Computed values

According to DFT (PBE), tantalum niobium nitride (TaNbN) (space group No. 157) has a density of states within about 0.4 eV of the Fermi energy of 0.390 states/eV per atom.
According to PET-OMat-S (machine-learned potential), a (112̄0)-oriented intermetallic CoPd surface (space group No. 166) (slab thickness = 5.3 Å) has a specific surface energy of 1.70 J/m^2.
According to PET-OMat-S+D3(BJ) (machine-learned potential), Mg3 Se4 Te2 Zn3 (space group No. 8) has an isotropic shear modulus μ (Hill approximation) of 17.53 GPa, a Hill Young's modulus EH of 47.06 GPa, a maximum phonon frequency at Γ (simulation cell) of 313.5 cm⁻¹, an energy of mixing ΔE_mix (reference states: MgZnTe₂ and MgZnSe₂, both in space group P3m1) of 5.880 meV per atom, a Voigt-Reuss-Hill Poisson ratio ν_VRH of 0.342 and a polycrystalline longitudinal sound velocity of 4.060 km s⁻¹.
According to HSE06@PBE, a (010)-oriented surface of cadmium mercury zinc sulfide (CdHgZn₂S₄) (space group No. 8) (slab thickness = 7.9 Å) has a computed Eg^dir of 2.814 eV.